Simulation summary

N dangling bond (backed by two Si) with added H near the interface of SiO2 on Si3N4 (model 2), 0.9 Å into the a-Si₃N₄ from interface 2
functional: HISS
remark: one site in one model; shallow levels aren't counted; a lower structure may be missing
only stable charge state within the gap of amorphous Si₃N₄: 0.00 e